Computed values

Calculations on an O atom (bonded to 1 In and 2 Zn; 3.46 Å from the defect) at an O vacancy (charge 0; the missing O was bonded to 1 In, 1 Ga and 2 Zn; nearest metals Ga at 1.7 Å, In at 1.8 Å, Zn at 2.5 Å, Zn at 2.6 Å and Ga at 3.4 Å) in a-InGaZnO4 obtained at a quenching rate of 270 K ps⁻¹ with r²SCAN (remark: not checked against measurements; a learned potential made the glass; with the core hole its sign may differ) yield an initial-state ΔBE(O 1s) vs. the O mean in the defect-free film of 0.01 eV and a ΔE_B(O 1s, initial state) with respect to the same site in the defect-free cell of 0.21 eV.